{"formula": "monoclinic HfO2", "sg": "P2_1/c", "case": "O vacancy paired with Ti incorporated on the Hf sublattice (VO–TiHf), charge +1, spin 1/2, on the O site with 3 Hf at a mean 2.08 Å, about C1 symmetry, nucleus: Hf with 7 O at 2.06 to 2.27 Å, 3.32 Å from the atom with the most spin", "xc": "DD-PBE0 on HSE06 geometries", "remark": "hardly checked against measurements for such a metal; the isotropic part lacks core polarization", "isotropic ¹⁷⁷Hf hyperfine coupling a [MHz]": 11.3, "axial ¹⁷⁷Hf hyperfine coupling b (A∥ = a + 2b) [MHz]": 0.41}